{"compound": "gallium zinc oxide (amorphous, 1 Ga per 1 Zn)", "system": "O atom (bonded to 1 Ga and 3 Zn; 2.93 Å from the defect) at an O vacancy with one H 2.8 Å away (charge -1; as H on metal; the missing O was bonded to 2 Ga and 1 Zn; the metals nearest to the vacant site are Ga at 1.5 Å, Zn at 1.9 Å, Ga at 2.1 Å, Zn at 3.3 Å and Ga at 3.4 Å)", "method": "HSE06 on r²SCAN geometries", "remark": "such values missed their lab check; a learned potential made the glass; metals trap two of the electrons; the sign means little, as η is near 1", "C_Q (e²qQ/h) of ¹⁷O [MHz]": -3.21}
{"compound": "amorphous oxide with a metal composition of In:Ga:Zn = 2:3:1", "system": "O atom (bonded to 1 In, 1 Ga and 1 Zn; 3.30 Å from the defect) at an O vacancy (charge 0; the missing O was bonded to 1 In, 1 Ga and 2 Zn; nearest metals Ga at 1.3 Å, Zn at 1.8 Å, Zn at 1.9 Å, In at 2.4 Å and In at 3.3 Å)", "method": "HSE06 on r²SCAN geometries", "remark": "such values missed their lab check; a learned potential made the glass", "C_Q (e²qQ/h) of ¹⁷O [MHz]": 4.96}
{"compound": "amorphous oxide with a metal composition of In:Ga:Zn = 1:3:6", "system": "O atom (bonded to 2 Ga and 1 Zn at 1.84 to 1.95 Å) (the higher in coupling of 2 such), sample 8, generated by quenching, no defect introduced", "method": "HSE06 on r²SCAN geometries", "remark": "such values missed their lab check; a learned potential made the glass", "C_Q (e²qQ/h) of ¹⁷O [MHz]": 4.90}
{"compound": "a-InGaZnO4 (low density, 5.24 g/cc)", "system": "O atom (bonded to 1 In and 3 Zn; 2.81 Å from the defect) at an O vacancy with one H 2.1 Å away (charge -1; as H on metal; the missing O was bonded to 2 Ga and 1 Zn; the metals nearest to the vacant site are Ga at 1.4 Å, Ga at 1.4 Å, Zn at 1.9 Å, Ga at 3.8 Å and In at 3.8 Å)", "method": "r²SCAN", "remark": "such values missed their lab check; a learned potential made the glass; metals trap two of the electrons, and in HSE06 such forms are almost never as stable as charge +1", "C_Q (e²qQ/h) of ¹⁷O [MHz]": 1.02, "electric-field-gradient (EFG) asymmetry η": 0.84}